| compound | method | result |
|---|---|---|
| I41/amd Sn(100) on P63/mmc CuS(0001) | r2SCAN+rVV10 | shortest interfacial contact distance 2.67 Å |
| Cmcm Fe3Al2Si4(010) on R-3m Bi2Se3(0001) | r2SCAN+rVV10 | shortest interfacial contact distance 2.31 Å; interface dipole Δ -0.728 eV |
| P63/mmc Mo2GaC(0001) on Fm-3m LaP(100) | r2SCAN+rVV10 | shortest interfacial contact distance 2.42 Å; interface dipole Δ 1.44 eV |
| fcc Au(111)/tetragonal Ba2TiSi2O8(100) interface | r2SCAN+rVV10 | shortest interfacial contact distance 2.19 Å; interface dipole Δ 1.53 eV |
| tetragonal FePt(101)/rhombohedral IrF3(11-20) interface | r2SCAN+rVV10 | shortest interfacial contact distance 1.88 Å; interface dipole Δ -2.51 eV |
| Fd-3m YPt2(110) on R-3m CaCN2(01-12) | r2SCAN+rVV10 | shortest interfacial contact distance 2.18 Å; interface dipole Δ 1.77 eV |
| tetragonal TaP(001)/tetragonal AgAlSe2(110) interface | r2SCAN+rVV10 | shortest interfacial contact distance 2.57 Å; interface dipole Δ -0.490 eV |
| fcc Au(111)/SiC(110) [F-43m] interface | r2SCAN+rVV10 | shortest interfacial contact distance 2.18 Å; interface dipole Δ 0.222 eV |
| hexagonal Pd2Si(10-10)/cubic C(110) interface, fit 2 | r2SCAN+rVV10 | shortest interfacial contact distance 1.97 Å |
| monoclinic Nb2Se(001)/monoclinic AlWO4(20-1) interface | r2SCAN+rVV10 | shortest interfacial contact distance 2.05 Å; interface dipole Δ -1.31 eV |
| rutile IrO2(100)/hexagonal MoS2(0001) interface | r2SCAN+rVV10 | shortest interfacial contact distance 2.82 Å; interface dipole Δ 0.617 eV |
| Fm-3m LaBi(100) on F-43m AlSb(110) | r2SCAN+rVV10 | shortest interfacial contact distance 2.88 Å; interface dipole Δ -0.614 eV |
| bcc Li(110)/tetragonal Pd4Se(100) interface, fit 3 | r2SCAN+rVV10 | shortest interfacial contact distance 2.35 Å |
| Fm-3m TiN(100) on I-42d SiO2(001) | r2SCAN+rVV10 | shortest interfacial contact distance 1.83 Å; interface dipole Δ -6.29 eV |
| cubic VN(100)/palmierite-type Ba3P2O8(0001) interface | r2SCAN+rVV10 | shortest interfacial contact distance 2.94 Å; interface dipole Δ 0.871 eV |
| orthorhombic MoO3(100)/cubic Si(100) interface, fit 2 | r2SCAN+rVV10 | shortest interfacial contact distance 1.72 Å; interface dipole Δ 1.44 eV |